r2SCAN+rVV10 predicts that La-doped antipolar orthorhombic Pbca HfO2 with 6.25% La on the cation sites and 1.56% charge-compensating O vacancies on the O sites (film constrained in plane to the (001) net of the polar phase, biaxially strained by -2%, own lowest-energy orientation, alloy modeled by one Hf30La2O63 SQS) has a volume per cation of 33.53 Å^3 and a σin-plane, mean (+ tensile, − compressive) of -0.1 GPa. r2SCAN+rVV10 gives Pca2₁ Hf0.5Zr0.5O2 with 6.25% Mg on cation sites, compensated by vacancies on 3.12% of O sites (film constrained in plane to the (111) net of the polar phase, biaxially strained by 0%, own lowest-energy orientation, alloy modeled by one Hf15Zr15Mg2O62 SQS) a volume per cation of 33.44 Å^3 and a σin-plane, mean (+ tensile, − compressive) of 0.0 GPa. r2SCAN+rVV10 predicts that rs-AlN with 8.33 cation% In and 8.33 cation% La (cell and ions relaxed to zero stress, single Al40In4La4N48 SQS cell) has a volume per cation of 19.52 Å^3. r2SCAN+rVV10 predicts that Pca2₁ HfO2 with 6.25% Gd on cation sites, compensated by vacancies on 1.56% of O sites (ε = +1% (biaxial), (111) film, Hf30Gd2O63 SQS supercell, uniform P reversal along the tetragonal-mediated path) (remark: 4f levels left out) has a volume per cation at the transition state of 33.73 Å^3 and a calculated VBM–CBM gap (at the transition state) of 4.11 eV. r2SCAN+rVV10 predicts that layered hexagonal (held flat) ZnO with Na on 8.33% of the cation sites and Y on 8.33% of the cation sites (stress-free, one quasi-random Zn40Na4Y4O48 cell) has a volume per cation of 23.67 Å^3 and a c/a ratio of 1.299. r2SCAN+rVV10 predicts that wurtzite-type AlN with strontium substituted on 8.33% and silicon on 8.33% of the cation sites (unstressed, one Al40Sr4Si4N48 SQS, +P to −P along the lowest unconstrained path located, 48 f.u. switched) has a volume per cation at the transition state of 22.19 Å^3, a lattice parameter ratio c/a of the transition-state structure of 1.616 and a calculated VBM–CBM gap (at the transition state) of 2.78 eV. r2SCAN+rVV10 gives ZrO2 (polar orthorhombic, No. 29) doped with La and Ta on 6.25% and 6.25% of the cation sites respectively (ε = -2% (biaxial), (001) film, Zr28La2Ta2O64 SQS supercell, uniform P reversal along the tetragonal-mediated path) a volume per cation at the transition state of 33.60 Å^3 and a calculated VBM–CBM gap (at the transition state) of 4.23 eV. r2SCAN+rVV10 predicts that Pca2₁ Hf0.5Zr0.5O2 with 6.25% Lu on cation sites, compensated by vacancies on 1.56% of O sites ((111) film under 0% biaxial strain, one quasirandom Hf15Zr15Lu2O63 supercell, lowest of the unconstrained polarization-reversal paths found, 32 f.u. reversed) has a volume per cation at the transition state of 33.64 Å^3 and a calculated VBM–CBM gap (at the transition state) of 4.24 eV. r2SCAN+rVV10 gives holmium-doped tetragonal HfO2 (space group P42/nmc) with Ho on 6.25% of its cation sites and compensating vacancies on 1.56% of its O sites (cell and ions relaxed to zero stress, single Hf30Ho2O63 SQS cell) a volume per cation of 33.09 Å^3. r2SCAN+rVV10 predicts that La-doped antipolar orthorhombic Pbca ZrO2 with 6.25% La on the cation sites and 1.56% charge-compensating O vacancies on the O sites (film constrained in plane to the (111) net of the polar phase, biaxially strained by +1%, own lowest-energy orientation, alloy modeled by one Zr30La2O63 SQS) has a volume per cation of 34.69 Å^3 and a σin-plane, mean (+ tensile, − compressive) of 3.4 GPa. r2SCAN+rVV10 gives wurtzite-type AlN with calcium substituted on 16.7% and hafnium on 16.7% of the cation sites ((0001) epitaxial film, biaxial strain of +1%, alloy modelled by one Al32Ca8Hf8N48 SQS, spatially uniform P reversal passing through hexagonal BN-like layers) a volume per cation at the transition state of 22.09 Å^3, a lattice parameter ratio c/a of the transition-state structure of 1.381 and a calculated VBM–CBM gap (at the transition state) of 1.19 eV. r2SCAN+rVV10 gives layered hexagonal phase of ZnO with a calcium cation fraction of 25%, constrained to stay flat (film constrained in plane to the (0001) net of the wurtzite phase, equibiaxial strain +2%, alloy modeled by one Zn36Ca12O48 SQS) a volume per cation of 24.11 Å^3, a c/a ratio of 1.370 and a σin-plane, mean (+ tensile, − compressive) of -7.2 GPa.